First-principles data

Formula, Space group, Case, Functional, Remark, Result, experimental value
MoNbSi(001), "Pnma, #62", film thickness 12.0 Å, HSE06 hybrid DFT, -, work function 4.50 eV, -
Zr3S2Te4, "P3m1, #156", "hafnium dopant on a zirconium site (site 2 of 3), substituted fraction x = 1/12", rev-vdW-DF2, doubtful, density of states within about 0.4 eV of the Fermi level 0.294 states/eV per atom, -
Ca3Ir2Zn3, Cmcm, "(001) surface, 7.4 Å film", r2SCAN+SOC, -, density of states within about 0.2 eV of the Fermi level 0.177 states/eV per atom, -
TiHfBa2S6, "P4mm, #99", -, r2SCAN meta-GGA, -, volume 23.9 Å³ per atom, -
chalcopyrite AlCuTe2, -, "beryllium dopant on an aluminum site, substituted fraction x = 1/8", GAM, doubtful, substitution energy 0.59 eV, -
delta-SrSiO3, -, "iron dopant on a silicon site (site 3 of 3), substituted fraction x = 1/6", r2SCAN meta-GGA, -, net spin moment of the cell 4 μB; largest spin moment on one atom 2.984 μB, -
GeSi5, "Pmn21, #31", -, HSE06 hybrid DFT, -, volume 20.5 Å³ per atom, -
hexagonal BiK3(0001), "P63/mmc, #194", film thickness 10.9 Å, HISS+SOC, -, calculated smallest direct gap 0.332 eV, -
PtMo2Nb(110), "Ama2, #40", film thickness 4.1 Å, DFT (PBEsol), doubtful, density of states within about 0.2 eV of the Fermi level 1.112 states/eV per atom, -
Ni2La2GeSi, "P4mm, #99", -, DFT (PBEsol), -, density of states within about 0.4 eV of the Fermi level 0.845 states/eV per atom, -
Ta5Sb, "P2/m, #10", -, DFT (PBEsol), -, volume 18.1 Å³ per atom, -
Pt4Rh4Mo(100), "I4/mmm, #139", film thickness 4.1 Å, MS-B86bl, -, density of states within about 0.2 eV of the Fermi level 1.771 states/eV per atom, -
BiInCuCo(110), "Pmc21, #26", film thickness 9.7 Å, BEEF-vdW, -, work function 4.29 eV, -
MgRb2Cl2I2(100), "I4/mmm, #139", film thickness 12.7 Å, WC, doubtful: it includes the strain energy of another functional's geometry, surface energy 0.19 J/m², -
Cd2Al10Ag3Au9Sr6, "P2, #3", far configuration, r2SCAN meta-GGA, doubtful: the reference from which the result counts may be unsound, interaction energy of the pair (negative for attraction) 0.083 eV, -
Al2Si2O7, "P21/c, #14", -, HSE06 hybrid DFT, -, formation energy -2.99 eV per atom, "Al2Si2O7 (metakaolinite): formation enthalpy -792.7 kcal/mol, or -3.125 eV/atom (298 K)"
WZnN2, "P63mc, #186", -, MACE-MPA-0 (machine-learned potential), -, shear modulus (Hill average) 81.16 GPa; Young's modulus (Hill average) 218.8 GPa; elastic constant C11 403.1 GPa; elastic constant C12 183.7 GPa; elastic constant C13 121.1 GPa; elastic constant C33 496.6 GPa, -
Si3C, "P-1, #2", "phosphorus dopant on a silicon site (site 5 of 6), substituted fraction x = 1/24", DFT-LDA, -, density of states within about 0.4 eV of the Fermi level 0.161 states/eV per atom, -
GaZnAu2La(100), "I-4m2, #119", film thickness 8.6 Å, DFT (PBEsol), -, work function 3.81 eV, -
NiAl4, I4/mmm, "(110) surface, 3.9 Å film", optB86b-vdW, -, density of states within about 0.2 eV of the Fermi level 0.549 states/eV per atom, -
Ag8Au, -, "thin (110)-oriented layer, t_film ≈ 12 Å, surface ∥ parent {100}_cubic, outermost Ag → Cd", DFT (PBEsol), -, mean distance to the nearest neighbour 2.864 Å; height between the outermost atoms 10.41 Å; distance from a replaced site to the nearest atom of the rest of the film 2.942 Å, -
Rh3CoAs4S4, "R3, #146", -, HSE06+BSE, -, median energy of the optical transitions 3.794 eV, -
K2NiF4-type Ca2SiO4, -, "magnesium dopant on a calcium site, substituted fraction x = 1/10", DFT (PBEsol), -, substitution energy 1.91 eV, -
W3V(110), "Fm-3m, #225", film thickness 6.6 Å, DFT-LDA, -, work function 4.71 eV, -
GaZnHf4, "P4/mcc, #124", "thallium dopant on a gallium site, substituted fraction x = 1/4", r2SCAN+SOC, -, density of states within about 0.4 eV of the Fermi level 1.045 states/eV per atom, -
monoclinic In2Ge2O7, -, "rhenium dopant on an indium site, substituted fraction x = 1/6", DFT (PBEsol), "doubtful: the moment doesn't fit the electron count, so bands are partly filled on this k-mesh", net spin moment of the cell 2.704 μB; largest spin moment on one atom 1.453 μB, -
La2PTe(11-20), "R3m, #160", film thickness 4.2 Å, r2SCAN meta-GGA, -, work function 3.11 eV, -
Fe3CoPtNi3, Pmm2, -, r2SCAN meta-GGA, -, magnetic moment 1.66 μB per atom, -
geikielite (TiMgO3), "R-3, #148", "hafnium dopant on a magnesium site, substituted fraction x = 1/8", HLE16, -, net spin moment of the cell 2 μB; largest spin moment on one atom 0.366 μB, -
Rb2TeSe2, "Cmc21, #36", -, DFT (PBEsol), doubtful, static dielectric constant 20.3, -
Al2NiRh(110), "Fm-3m, #225", film thickness 8.3 Å, DFT (PBEsol), -, surface energy 1.71 J/m², -
In2Au2Co, "P3m1, #156", -, HSE06 hybrid DFT, -, largest spin moment on one atom 2.015 μB, -